Within r2SCAN meta-GGA, Al on Ti's site in TiN in Fm-3m (remark: not checked against measurements) is found to have a solution energy (against bulk Al and bulk Ti) of 1.64 eV.
Within r2SCAN on r2SCAN+rVV10 geometries, a Ti atom (in C8H25N4Ti, which has no bond to the surface; bonded to 4 N) of reacted Ti(NMe2)4 (turned into C8H25N4Ti (with H from the slab, with no bond to the surface)) on Ru(0001) slab with H adatoms in threefold fcc sites at full monolayer coverage (surface coverage 0.99 nm⁻²) (remark: other products may be lower; a charge-transfer final state, so the main line may lie higher) is found to have a Bader charge of Ti (with the core hole, counting its charge) of 1.63 e and an adsorbate's gain of Bader electrons with the core hole (which overstates the charge transfer) of 1.07.
Within r2SCAN+rVV10, orthorhombic antipolar ZrO2 (space group No. 61, Pbca) containing strontium on 6.25% of its cation sites and charge-balancing oxygen vacancies on 3.12% of its O sites (unstressed, disorder represented by a single Zr30Sr2O62 quasirandom cell) (remark: not checked against measurements) is found to have a shortest edge of the pseudocubic cell of 5.070 Å, a middle edge of the pseudocubic cell of 5.161 Å and a longest edge of the pseudocubic cell of 5.238 Å.
Within r2SCAN meta-GGA, a Zn atom (bonded to 5 O; 2.37 Å from the defect) at interstitial H (charge -1; as H on metal; nearest metals Zn at 1.7 Å, In at 1.9 Å, Zn at 2.4 Å, In at 3.1 Å and Ga at 3.5 Å) in a-InGaZnO4 (remark: not checked against measurements; a learned potential made the glass; usually not the lowest form at this charge; without the cell's charged background, about 0.2 eV higher per unit of positive charge; with the core hole its sign may differ) is found to have an initial-state Zn 1s binding-energy shift (relative to its element's mean in the defect-free film) of 0.02 eV and an initial-state Zn 1s binding-energy shift (relative to the same atom without the defect) of -0.15 eV.
An O atom (bonded to 5 Ti at 2.05 to 2.23 Å; 0.1 Å from the defect's centre; in the electrode's outer plane) at an N vacancy (in the electrode's outer plane) in a stack of amorphous HfO2 between TiN(001) electrodes with 5.2 more O per nm² was studied in PBEsol ΔSCF on r2SCAN geometries (remark: atoms' shifts narrowly missed their lab check; one small model of the interface; the stack has a lower, rebuilt form; atoms move off their sites; the oxide's binding energies are probably too high), where its core-level O 1s binding energy (from the Fermi level, calibrated to one measured line) equals 530.89 eV.
hydrolysis of the Si–N bond in the silicon nitride cluster model Si(NHSiH3)2(OH)-NHSiH3 by water in aqueous solution (direct pathway with no adduct intermediate, in pure water, 3 extra water molecules treated explicitly) was studied in ωB97M-V/C-PCM//B3LYP-D4 (remark: this method missed its lab check), where its Gibbs energy of the reactant complex relative to the separated reactants (25 °C) equals 18.7 kJ/mol, its Gibbs energy of the transition state relative to the separated reactants (Si-O forms, Si-N breaks and 3 H transfers, 25 °C) equals 106.6 kJ/mol and its Gibbs energy of the product complex relative to the separated reactants (25 °C) equals -10.7 kJ/mol.
gaseous Rh(Me-amd) (name: (N,N'-dimethylacetamidinato)rhodium) was studied in ωB97M-V//ωB97X-D3(BJ) (remark: a ground state's spin is unsure), where its electronic energy of the triplet relative to the singlet equals 0.06 eV.
the reaction Ti(N(CH3)2)3Cp(g) + Si2Cl6(g) + 4 H2(g) → TiSi2(s) + 3 CH3NCH2(g) + 5/2 C2H4(g) + 6 HCl(g) was studied in r2SCAN+rVV10//rev-vdW-DF2 (remark: this method missed its lab check, putting depositions too far uphill), where its electronic reaction energy equals 9.23 eV, its reaction free energy with each gas at 1 bar (200 °C) equals 4.66 eV, its reaction free energy with each gas at 1 bar (300 °C) equals 3.76 eV and its reaction free energy with each gas at 1 bar (400 °C) equals 2.87 eV.